{"compound": "BaSrCa2Si2", "space_group": "Pmn21", "method": "DFT (r2SCAN)", "theoretical direct gap Eg,dir [eV]": 0.548}
{"compound": "Al2BAs3", "space_group": "I-4m2", "system": "+0.75% biaxial strain in the (001) plane", "method": "hybrid DFT (HSE06)", "theoretical direct gap Eg,dir [eV]": 1.599}
{"compound": "CsGaTe2", "space_group": "C2/c", "method": "DD-RSH-CAM", "theoretical direct gap Eg,dir [eV]": 2.873}
{"compound": "AlNO4", "space_group": "P21", "method": "HISS+SOC", "theoretical direct gap Eg,dir [eV]": 9.238}
{"compound": "LiHSe", "space_group": "Ama2", "method": "PBE0", "theoretical direct gap Eg,dir [eV]": 4.469}
{"compound": "HfSn2S6", "space_group": "R-3", "method": "DD-r2SCANH", "theoretical direct gap Eg,dir [eV]": 2.206}
{"compound": "PbB2SnO6", "space_group": "R-3", "system": "+3% uniaxial strain along [0001], other dimensions held", "method": "hybrid DFT (HSE06)", "theoretical direct gap Eg,dir [eV]": 5.559}
{"compound": "Be4Te3O", "space_group": "P-43m", "method": "hybrid DFT (HSE06)", "theoretical direct gap Eg,dir [eV]": 0.557}